| Formula | Symmetry | Case | Method | Remark | Result |
|---|---|---|---|---|---|
| amorphous Si3N4 with 4.3 F and 4.3 NH per nm² | - | etch step (*N)2SiF2 + Cl(g) → (*N)SiClF2 + *N• (Cl• breaking the Si-N back bond, from the Si side; once the site has reacted with 1 HF), at a site where one Si atom starts bonded to F at 1.58, F at 1.58, N at 1.73, N at 1.74 Å, 1.16 nm² cell | HSE06-D3(BJ)//r²SCAN+rVV10 | not checked against measurements; its edge-sharing tetrahedra may be unusually reactive; one patch of a glass that a learned potential made; one site of one small amorphous model; the product is barely a minimum; the surface is metastable, as it has a lower form; without the halogen atom's spin-orbit coupling | ΔE from the separated reactants to the product 0.10 eV |
| cubic indium oxide | - | F-Hf pair (Fᵢ–Hf_In), charge 0, on the In site with 6 O at 2.13 to 2.23 Å, atom: O with 1 Hf at 2.06 Å, 3 In at 2.08 to 2.62 Å and 1 F at 2.38 Å, 2.1 Å from the defect | HSE06 ΔSCF on r²SCAN geometries | such values missed their lab check | O 1s core-level shift (CLS) referenced to the ideal bulk crystal -0.42 eV |
| tetragonal (P4mm) BaTiO₃(001) sandwiched between short-circuited Pt(001) electrodes | - | 17 cation planes thick, ending in BaO, fcc Pt strained to fit the film, abrupt single-domain model, with La in place of all the outermost cations at its top interface, polarized away from the top interface, planes counted from the interface that the polarization points away from | r²SCAN+rVV10 | not checked against measurements | DOS(EF) of cation plane 13 2.6e-06 per eV per cation; DOS(EF) of cation plane 14 0.00064 per eV per cation; DOS(EF) of cation plane 15 0.00013 per eV per cation; DOS(EF) of cation plane 16 0.0091 per eV per cation; DOS(EF) of cation plane 17 0.011 per eV per cation |
| monoclinic HfO2 | P21/c | Ti on Hf's site next to interstitial Li, net spin 1 μB at charge 0 and 2 μB at charge -1 | HISS + one-dimensional multiphonon theory with HSE06 coupling | from an extrapolated curve; near or past the s-wave limit, so it only shows fast capture; such values missed their lab check badly, and real capture can be far faster | direct multiphonon-emission cross section for conduction-band electron capture at 300 K, q = 0 3.4e-14 cm² |
| near-interfacial V_O (F added) in Al₂O₃/Ge(001) | - | 0.4 Å into the amorphous Al2O3 from interface 1, the upper (001) face of Ge against Al2O3 | r2SCAN | one site in one model; one charge is only metastable; includes a wider rearrangement of the stack; its depth differs with its charge; the same calculation in HSE06 missed its lab check | (-1/-2) charge transition level above the Ge VBM 0.74 eV; (-1/-3) charge transition level above the Ge VBM 0.64 eV |
| freestanding (011)-oriented ZrO₂ thin film 8 cation layers thick, cut from the ferroelectric orthorhombic Pca2_1 phase | - | polar axis c, with 1 × (F⁻ added on the positive face and H⁺ added on the negative face) per 38 Å² cell | one-shot HSE06 on r²SCAN+rVV10 orbitals and geometries | not checked against measurements; the bare film is only metastable; sensitive to the arrangement of H | shift in bulk-based ionization potential from the bare-slab value (averaged over both surfaces) 1.11 eV |
| C in place of O with additional H near the interface of amorphous SiO₂ atop amorphous InGaZnO₄ in model 2 | - | 1.9 Å into the amorphous InGaZnO4 from interface 1 | r2SCAN | one site in one model; includes a wider rearrangement of the stack; an unsure charge correction; the passivant doesn't stay bonded at the defect; binding against interstitial H probably comes from the glass's unlike sites, not an attraction; its depth differs with its charge; not checked against measurements | binding energy (positive if bound) relative to interstitial H 5.0 Å into the amorphous InGaZnO₄, Fermi level at mid-gap of amorphous InGaZnO₄ 0.23 eV |
| an extra Ge atom in amorphous SiBCN with 8% H | - | charge 0, mean over cells | r2SCAN | the glass is a bond-switching model | Bader charge of Ge at the transition state of migration 0.92 e; total magnetisation at the diffusion saddle point 0.0 μB; dNN(Ge) at the migration transition state 2.10 Å; transition-state strain energy of the glass matrix for migration 1.22 eV |
| amorphous In-Ga-Zn oxide (In:Ga:Zn = 3:2:1) | - | O atom (bonded to 1 In and 2 Ga; to 2 In and 2 Ga without the defect; 2.66 Å from the defect) at an O vacancy (charge +2; the missing O was bonded to 1 In, 2 Ga and 1 Zn; nearest metals In at 2.3 Å, Ga at 2.3 Å, Ga at 2.4 Å, Zn at 2.9 Å and Ga at 3.0 Å) | r2SCAN | not checked against measurements; a learned potential made the glass; without the cell's charged background, about 0.2 eV higher per unit of positive charge; with the core hole its sign may differ | initial-state O 1s core-level binding energy shift relative to the O average in the defect-free film 0.56 eV; O 1s binding energy shift in the initial-state approximation, relative to the same atom without the defect 0.11 eV |
| (2×2)-O/Ru(0001) (0.25 ML, hcp hollow) | - | Nb atom (bonded to 5 Cl, and to O of the surface) of intact adsorbed NbCl5, coverage 0.99 per nm² | PBEsol ΔSCF on r²SCAN+rVV10 geometries | not checked against measurements; less sure for a transition metal in a compound | XPS chemical shift of Nb 3d5/2 vs. Nb bonded to 5 Cl in NbCl₅(g) (adsorbate-free surface work function added) -4.12 eV |
| MgSe₄Zn₃ | P4̄3m | Cr interstitial defect (Crᵢ), an ordered alloy, in the growth that favours it most, with chemical potentials relative to the elements of 0 eV for Cr | r²SCAN with HSE06 band edges | a lower state may be missing; an unsure finite-size correction; not checked against measurements | E_f(q = +4, EF = E_VBM) 0.22 eV; E_f(q = +3, EF = E_VBM) -0.60 eV |
| splitting of Pt(CH₃)₂(CO)₂* into co-products Pt(CH₃)(CO)₂* and CH₃* on the (111) face of platinum | - | - | harmonic transition-state theory on r²SCAN+rVV10//rev-vdW-DF2 | the same calculation in rev-vdW-DF2 missed its lab check on barriers; a ligand is bound by another atom than usual | common logarithm of the rate constant of the back reaction in s⁻¹ per site, at 300 °C and unit coverages 3.2 |
| amorphous Ga-Zn oxide (Ga:Zn = 5:1) | - | O atom (bonded to 2 Ga and 1 Zn; 3.45 Å from the defect) at interstitial H (charge +1; as a hydroxyl; nearest metals Ga at 2.5 Å, Ga at 2.6 Å, Ga at 3.1 Å, Ga at 3.4 Å and Ga at 3.5 Å) | LAK on r²SCAN geometries | such values missed their lab check; a learned potential made the glass | oxygen-17 quadrupolar coupling C_Q 5.67 MHz |
| palladium silicide | P6̄2m | Al diffusing by the vacancy mechanism, on Pd's site, paired with a vacancy of Pd | PBEsol on r²SCAN geometries | the same calculation in r2SCAN missed its lab check | Q at fixed vacancy concentration 1.12 eV |
| rutile GeO2 | P42/mnm | Ag on Ge's site, net spin 1 μB at charge 0 and 2 μB at charge -1 | r2SCAN | from an extrapolated curve; such barriers missed their lab check, and real ones can be far lower | ΔEb for hole capture, q = -1 (classical, from potential energy curves along the configuration coordinate) 0.01 eV |
| polar orthorhombic Hf₀.₇₅Zr₀.₂₅O₂ (space group 29) with cation-site Y at 12.5% and compensating O vacancies on 3.12% of the O sublattice | - | stress-free, one quasi-random Hf21Zr7Y4O62 cell, uniform polarization reversal through the tetragonal structure | r2SCAN | the same calculation in r2SCAN+rVV10 missed its lab check; real films switch at far lower fields | theoretical intrinsic coercivity from the steepest slope of the polarization-reversal path, forward 8.8 MV/cm; Ec,int from the path's maximum slope, backward direction 2.4 MV/cm |
| a-Al₂O₃ on a-InGaZnO₄ | - | Al atom (bonded to 4 O at 1.77 to 1.85 Å and 1 Cl at 2.36 Å; bonded to the added Cl; 0.3 Å into the amorphous InGaZnO4 from the interface) at an O vacancy with added 2 Cl (charge 0; 0.4 Å into the amorphous InGaZnO4 from the interface) in a stack | HSE06 | one small model of the interface; includes a wider rearrangement of the stack | ground-state IAO charge of Al 1.18 e |
| OH-terminated 4H-SiC(0001) (one OH per surface Si atom) | - | band of the Mo-O stretch of O bonded to Mo (mixed with the bend of OH bonded to Si; one mode per cell) at the reacting site after the step O-H* + MoO2Cl2 → O-MoO2Cl* + HCl, 1.0 nm² cell | PBEsol | not checked against measurements; an idealized termination; the product may have lower forms; rough, from few k-points | total in-plane IR intensity per cell (both components added) 150 km/mol |
| aqueous cleavage of the Si-O bond of Si-OH at a corner of the cube Si8O12, whose other corners bear H (a cluster model of SiO2) by OH⁻ | - | 3 further explicit waters, etchant at 1 mol/L, associative path | ωB97M-V/SMD//B3LYP-D4 | this method missed its lab check; the change with temperature is unreliable | overall free-energy barrier ΔG‡ (80 °C, largest climb from the reactants or any earlier minimum) 66.3 kJ/mol; log10 k (Eyring, per bond, k in s⁻¹, 80 °C, 1 M etchant) 3.1 |
| HZO | Pc | Ta-N pair (Ta_Hf–N_O), polar orthorhombic phase, Hf and Zr in alternate (001) planes, charge +1, spin 1/2, on the O site with 2 Hf and 1 Zr at a mean 2.11 Å, about C1 symmetry, nucleus: Hf with 6 O at 2.03 to 2.24 Å and 1 N at 2.25 Å, 2.25 Å from the atom with the most spin | HSE06 | this charge is never the stable one | spin-up minus spin-down electron count in the atom's Voronoi cell -0.006 electrons; integrated d spin density inside the atomic PAW sphere -0.008 electrons |
| (101) face of alpha-cristobalite SiO₂ carrying 4.9 hydroxyls per square nanometre as single silanols | - | V atom (in C6H13O3V; bonded to 3 O, and to 2 O of the surface) of the adsorbed product of the step O-VO(OiPr)2* + H → O-VO(OiPr)(OCMe2)* + H2 (earlier: VO(OiPr)3 binds at O-H and loses OiPr as iPrOH), coverage 0.61 per nm² | HSE06 ΔSCF on r²SCAN+rVV10 geometries | its lab check passed, but had no case like this; its calibration, in a metal, may not carry over; the product may have lower forms; about the mean of a spin-split line; less sure for a transition metal in a compound | EB(V 2p3/2) (adsorbate-free surface E_vac = 0, calibrated to one experimental line) 521.22 eV |
| amorphous In-Ga-O with In:Ga = 2:1 | - | In atom (bonded to 5 O at 2.06 to 2.27 Å), defect-free, quenched sample 5 | LAK on r²SCAN geometries | such values missed their lab check, which had only other elements; a learned potential made the glass | quadrupole coupling constant C_Q of ¹¹⁵In 117 MHz |
| wurtzite AlN | P63mc | Sc on Al's site next to a vacancy of Al, net spin 2 μB at charge -1 and 1 μB at charge -2 | HISS | such values missed their lab check | FWHM at 0 K of the luminescence from electron capture by a centre of charge -1 0.59 eV; PL FWHM (0 K, hole capture, initial charge -2) 0.58 eV |
| single Ir interstitial in amorphous SiOₓ, x = 1.75 | - | charge +1, Fermi level at mid-gap, mean over cells' lowest sites | r2SCAN | not checked against measurements; the glass is a bond-switching model | insertion energy relative to bulk Ir 3.13 eV; E_sol (ref. free Ir atom) -3.98 eV |
| otherwise hydrogen-terminated Si(110) surface | - | band of the rock of BH2 bonded to Ge (mixed with the bend of SiH bonded to Ge and two Si; one mode per cell) at the reacting site after the step BH3(g) → BH2* + H* (at two bonded surface atoms (bare Ge and bare Ge)), 1.3 nm² cell | r²SCAN+rVV10 | the product may have lower forms | contrib. of named motion to band 72 % |
| hydroxylated w-ZnO(0001) with a bridging OH coverage of 5.6 nm⁻² | - | C atom (in C5H14NOSn; bonded to 3 H and N; one of 2 alike) of the adsorbed product of the step O-Sn(iPr)(NMe2)2* + H2O → O-Sn(iPr)(NMe2)(OH)* + HNMe2 (earlier: Sn(iPr)(NMe2)3 binds at O-H and loses NMe2 as HNMe2), coverage 0.92 per nm² | PBEsol ΔSCF on r²SCAN+rVV10 geometries | its lab check passed, but had no case like this; the slab has an unscreened polarization field; the slab's own field lowers the top's lines by roughly 0.2 eV against the substrate's; the product may have lower forms | EB(C 1s) (adsorbate-free surface E_vac = 0, calibrated to one experimental line) 288.62 eV |
| vacant O site near the boundary between non-crystalline HfO₂ and non-crystalline Al₂O₃ | - | 5.0 Å into the amorphous Al2O3 from interface 1 | HISS | one site in one model; the defect moves or rebonds away from this site; an unsure charge correction; a lower structure may be missing; the same calculation in HSE06 missed its lab check | Fermi level above the amorphous HfO₂ VBM at which charge states +2 and 0 have equal formation energy 4.68 eV |
| Ti at the Σ5 (210)[001] symmetric tilt grain boundary in fcc Ir | - | substituting for Ir 2.8 Å from the boundary plane, one solute atom per 0.83 nm² | r2SCAN | this method missed its lab check | segregation energy relative to a substitutional site in bulk Ir (negative = favorable segregation) -0.12 eV |
| Ge DB (Ge_2Si back-bonded) near SiO₂/relaxed Si₀.₂₅Ge₀.₇₅(001) | - | 0.5 Å into the Si0.25Ge0.75 from interface 2, total charge -1, reaction: Ge-H + H in a bond of the channel → bare Ge + H2 | HISS | one path at one site in one model; the bonds that change differ from those named; the products have a lower arrangement; the same calculation in HSE06 missed its lab check | energy of the final state relative to the neutral dangling bond alone, H2 in the gas and an electron at the conduction edge of Si0.25Ge0.75 0.00 eV |
| corundum (alumina) | - | Y-Ge pair (Y_Al–Ge_Al), charge 0, spin 1/2, about C3 symmetry, nucleus: O with 3 Al at 1.84 to 1.96 Å and 1 Ge at 1.98 Å, 1.98 Å from the atom with the most spin, mean of 3 alike | r²SCAN on HSE06 geometries | this charge is never the stable one | eQV_zz/h at the ¹⁷O nucleus 2.51 MHz; spin-up minus spin-down electron count in the atom's Voronoi cell 0.113 electrons |
| Si0.5Ge0.5(100), with OH on each dimer's Si and H on its Ge, on alternate sides of the row | - | band of the O-H stretch of OH bonded to Si (3 modes per cell) at the reacting site before the step O-H* + SiMe3(NMe2) → O-SiMe3* + HNMe2, 1.2 nm² cell | r²SCAN+rVV10 | one random arrangement of the alloy | bond length averaged over the stretching bonds 0.962 Å; interatomic force constant along the bond axis, from the Cartesian Hessian 49.6 eV/Å² |
| amorphous Ga-Zn-O with Ga:Zn = 1:2 | - | Ga atom (bonded to 4 O; 3.53 Å from the defect) at interstitial H (charge -1; as H on metal; nearest metals Zn at 1.6 Å, Zn at 1.7 Å, Ga at 2.7 Å, Zn at 3.0 Å and Ga at 3.5 Å) | LAK on r²SCAN geometries | such values missed their lab check; a learned potential made the glass; usually not the lowest form at this charge; includes a lasting rearrangement of the glass | ⁷¹Ga NMR quadrupolar coupling parameter C_Q -11.3 MHz |